Simulation summary

## Ni5Cu (space group P4/mmm), (1 1 0) facet, 3.5 Å slab
DFT (PBEsol) results
surface energy: 2.50 J/m2

## URh2B2C (space group Fmmm)
PET-OMat-S (machine-learned potential) results
shear modulus (Hill average): 63.30 GPa
Young's modulus (Hill average): 172.8 GPa
Poisson's ratio (Hill average): 0.365
longitudinal speed of sound in a polycrystal: 5.266 km/s
transverse speed of sound in a polycrystal: 2.426 km/s
elastic Debye temperature: 352.7 K

## SrPd6Si4 (space group P-6m2), neutral point defect V_Pd (11-fold site), vs. pure elements, 33 atoms/cell
DFT (PBEsol) results
formation energy: 2.22 eV

## ilmenite-type zinc metagermanate (space group R-3)
r2SCAN meta-GGA results
formation energy: -1.76 eV/atom

## TiSi3C4 (space group Cm)
PET-OMat-S+D3(BJ) (machine-learned potential) results
bulk modulus: 200 GPa

## Ti2Te3 (space group C2/m), (1 0 0) facet, 12.0 Å slab
HISS results
remark: doubtful: it includes the strain energy of another functional's geometry
surface energy: 0.02 J/m2

## delta-Al3Ni2, point defect Pb_Al (11-fold site), 1/18 substitution
MS-PBEl results
density of states within about 0.4 eV of the Fermi level: 0.271 states/eV per atom

## Cd2HgSSe2 (space group P3m1), (11-20) facet, 8.5 Å slab
HSE06 hybrid DFT results
electron affinity: 4.24 eV